First-principles data

bare Mo(110) slab, reaction MoO2Cl2 → MoOCl2* + O* at a full inhibitor layer of acetic acid (bound by AcOH → C2H3O* + O* + ½ H2; 3.9 per nm²), at a gas pressure of 10 Pa, in a 1.54 nm² simulation cell; transition-state theory on r2SCAN+rVV10 (remark: not checked against measurements; its electronic state is in doubt; the product can fall back, so it assumes a further step that takes 1 s; with estimated vibrations); log10(net TOF / s⁻¹) at 250 °C, without competing reactions 4.2; log10(net TOF / s⁻¹) at 400 °C, without competing reactions 3.8; log10(net TOF / s⁻¹) at 550 °C, without competing reactions 1.7
W in Im-3m, Al on W's site; DFT (r2SCAN) (remark: the same calculation in PBEsol missed its lab check); isotropic elastic dipole (positive for lattice expansion) -2.8 eV
Zr in place of Hf at the 180° domain wall on (100) in polar orthorhombic (Pca21) Hf0.5Zr0.5O2, with the tetragonal pattern reversed and the polar layers in register, cations ordered in planes that alternate along c, charge 0, defect at (0, 0, 0) of the non-polar parent's cell, one defect per 51 Å² of wall; r2SCAN on r2SCAN+rVV10 geometries (remark: not checked against measurements); binding energy of the defect to the domain wall, positive for attraction 0.034 eV; absolute energy difference between the two domains 0.000 eV
m-HfO2 (001) slab in vacuum (P21/c, 6 cation layers), H2O coverage of 4 per 26 Å² on each side; r2SCAN+rVV10 (remark: not checked against measurements); ⟨M–O⟩ bond length of 2-coordinated surface O atoms 2.03 Å; average Bader charge of surface O_2c -1.28 e; ⟨M–O⟩ bond length of 3-coordinated surface O atoms 2.09 Å; average Bader charge of surface O_3c -1.31 e; mean d(M–OH) for surface OH bonded to 2 cations 2.17 Å; mean net Bader charge of OH bridging 2 cations at the surface -0.69 e
InGaZnO4 in P2/m, Pt on Ga's site, with its cations ordered, net spin 1 μB at charge +2 and 0 μB at charge +1; HISS + one-dimensional multiphonon theory with HSE06 coupling (remark: such values missed their lab check badly, and real capture can be far faster); σp (direct multiphonon, 300 K, q = +1) 6.3e-19 cm²
first transition state in the aqueous cleavage of the Si-N bond of Si(NHSiH3)2F-NHSiH3 (a cluster model of silicon nitride) by F⁻ with NH4⁺, 3 further explicit waters, etchant at 1 mol/L, its parts already together, associative path; at this point: Si-F forms; B3LYP-D4/C-PCM; d(Si–N) for the bond to the leaving group 1.708 Å; imaginary frequency magnitude 76 cm^-1; silicon–fluorine separation along the forming bond 2.641 Å; angle between the incoming and leaving groups at the reaction center 80 deg
α-cristobalite SiO2(101) with 4.9 single silanols per nm², surface Si atom (bonded to 3 O, and to S of the adsorbate; 1.8 Å below the adsorbate-free surface's top heavy atom) beside the adsorbed product of the step OH* + EtSH → SEt* + H2O, coverage 0.61 per nm²; r2SCAN on r2SCAN+rVV10 geometries (remark: the product may have lower forms); Bader charge on Si in the ground state 3.11 e; Bader charge on core-ionised Si, counting the hole's positive charge 2.90 e
CoAl in Pm-3m, unsupported 2.4-nm-thick nanosheet with (110) faces, made, [1-10] transport, 12 ML slab, 300 K; r2SCAN on rescaled PBEsol geometries (remark: not checked against measurements); ballistic Landauer conductance per width 10.3 G₀/nm; specific ballistic conductance Gb/A 0.332 ×10¹⁵ S/m²; specific ballistic conductance (G/A) divided by its bulk value 0.876; relative conductivity σ/σ_bulk (constant-τ approximation, same τ for both) 0.695
amorphous gallium-zinc oxide (1:2 Ga:Zn), O atom (bonded to 1 Ga and 3 Zn at 1.92 to 2.08 Å), melt-quench model no. 1, without defects; DFT (r2SCAN) (remark: such values missed their lab check; a learned potential made the glass); ¹⁷O C_Q -2.12 MHz; electric-field-gradient (EFG) asymmetry η 0.59
HfO2:Ti (Pca2₁, Ti on 6.25% of cation sites), coherent with the (001) plane of the polar phase at +3% biaxial strain, in its own most stable orientation, one SQS supercell (Hf30Ti2O64); DFT (PBEsol) (remark: not checked against measurements); energy with respect to the monoclinic-phase film 101.1 meV per formula unit
Zn on the Si site at the (110) twin boundary in MnP-type NiSi, solute coverage 2.94 atoms/nm²; LAK + Landauer transport (remark: the same calculation in r2SCAN missed its lab check on pure metals' clean boundaries; may not be converged); additional specific resistance due to the solute 0.24 fΩ m²; area-normalized resistance 1.42 fΩ m²; mean reflection coefficient for electrons 46.0 %; Landauer conductance per unit area 0.3234 ×10¹⁵ S/m²
bixbyite In2O3 in Ia-3, Ru on In's site, charge +2, spin 3/2, on the In site with 6 O at a mean 2.18 Å, about S6 symmetry, nucleus: Ru with 6 O at 1.96 to 1.97 Å, part of the defect and with the most spin; r2SCAN on HSE06 geometries (remark: transition-metal guests' couplings missed their lab check; the orbital term is left out, and may be large); ¹⁰¹Ru Fermi-contact hyperfine parameter 61.3 MHz; axial component b of the ¹⁰¹Ru hyperfine tensor (A∥ = A_iso + 2b) -1.07 MHz